formula & space group & case & functional & remark & result \\
\hline
NiAl & Pm-3m & Cu migration by the vacancy mechanism, on Al's site, paired with a vacancy of Al & RPBE on r2SCAN geometries & not checked against measurements & solute-vacancy binding energy (positive if they attract) 0.10 eV \\
bare Si$_{0.5}$Ge$_{0.5}$(100) slab with surface dimers buckled in a p(2 × 2) pattern & - & I atom (in H2ISi; bonded to Si, and to Si of the surface) of reacted SiH2I2 (split into H2ISi (on Ge and Si) and I (on Si)), coverage 0.82 per nm² & r2SCAN on r2SCAN+rVV10 geometries & one random arrangement of the alloy; other products may be lower & Bader charge of I (ground state) -0.43 e; Bader charge of I (with the core hole, counting its charge) 0.08 e; adsorbate's gain of Bader electrons with the core hole (which overstates the charge transfer) 0.43 \\
fluorinated monoclinic HfO$_{2}$(-111) surface at a F coverage of 18.3 nm⁻² & - & reaction Hf(HCOO)* + F* + HCOOH(g) → Hf(HCOO)2* + HF(g) at a top Hf atom (originally bonded to already come out onto the surface, 6.3 Å from its site, and has 6 F), in a rebuilt form of the surface, 1.31 nm² cell & rev-vdW-DF2//r2SCAN+rVV10 & not checked against measurements; the surface has many rebuilt forms, and lower ones may exist; the surface is metastable, as it has a lower form & reaction energy of the ligand's uptake -0.49 eV \\
low-k organosilicate glass (SiCOH) with a 1:1 CH3:Si ratio (Si$_{22}$C$_{22}$O$_{33}$H$_{66}$ supercell) & - & reaction Si-CH3 + NH3 → Si-NH2 + CH4 of one molecule with one Si-CH3 bond, at one 1.85 Å bond picked as typical, with the attacked Si bonded to 3 O and 1 C, and the leaving C to 3 H and 1 Si at angles of 110°, 111° and 112° to the bond & rev-vdW-DF2 on r2SCAN+rVV10 geometries & barely checked against measurements; the glass is a bond-switching model; probably about 0.2 eV too low, to judge by coupled cluster on molecules & transition-state energy (relative to the free gas and the empty glass) 2.27 eV; activation barrier (from the molecule's lowest state beside the bond) 2.11 eV \\